DFT results

Sn3MoS8 [R-3m, no. 166], -1.2% biaxial strain in the (11-20) plane; PBE; cell parameter a 7.440 angstrom; unit-cell parameter c 17.60 angstrom; volumetric mass density 4.144 g cm⁻³; average distance from each atom to its closest neighbor 2.511 angstrom; shortest Mo–neighbor distance in the first coordination shell 2.447 angstrom; distance from molybdenum to the furthest atom in its first coordination sphere 2.452 angstrom
GdBaSi4 [Immm, no. 71], +2% biaxial strain in the (010) plane; SevenNet-0 (machine-learned potential); mean atomic volume 23 Å3/atom
AlB7As8 [Imm2, no. 44]; PBE+D3(BJ); electron effective mass 0.20 m₀
Na4SeSO8 [F222, no. 22], -3.6% uniaxial strain along [100], other dimensions held; r2SCAN; electron effective mass 0.65 m₀
VNbTiN3 [P3m1, no. 156], -1.6% biaxial strain in the (11-20) plane; PBE; mean atomic volume 10 Å3/atom
InMnO3 [P63/mmc], spins alternating (0001) planes; LDA+U; computed VBM–CBM gap 0.0 eV
carbon (C), sheet, -1% biaxial strain in its plane; r2SCAN; average distance from each atom to its closest neighbor 1.405 angstrom; thickness d from the bottommost to the topmost atom 0.000 angstrom; shortest C–neighbor distance in the first coordination shell 1.405 angstrom; distance from carbon to the furthest atom in its first coordination sphere 1.405 angstrom
Ga6N5P [Cm, no. 8], +1% biaxial strain in the (001) plane; GFN1-xTB (tight binding); mean atomic volume 15 Å3/atom
ZnPtSeTe [P4/mmm, no. 123], -2.4% uniaxial strain along [110]; r2SCAN; mean atomic volume 20 Å3/atom
AgScBr4 [P2/m, no. 10], -2.4% uniaxial strain along [001], other dimensions held; vdW-DF-C09 (remark: doubtful); electron effective mass 1.39 m₀
dipotassium sulfide (K2S) [Fm-3m, no. 225]; GW (G0W0@PBE); computed VBM–CBM gap 4.0 eV
lithium niobite (LiNbO2); MACE-MPA-0 (machine-learned potential) (remark: without LO-TO splitting); highest Γ-point phonon frequency 535 cm-1
Ti4SiPd [P-6m2, no. 187], on the lattice of Ru4SiPd; r2SCAN; computed VBM–CBM gap 0.0 eV
Li2PbGeS4 [I-4]; PBE+D3(BJ); computed lowest direct bandgap 1.611 eV
Sn2GeSiO8 [P2/m, no. 10], +2.25% biaxial strain in the (001) plane, other dimensions held; HSE06@PBE; computed lowest direct bandgap 2.330 eV
Ga2AlN2P [P3m1], -0.75% biaxial strain in the (0001) plane; optB88-vdW; DOS within ~0.4 eV of EF 0.071 states/eV per atom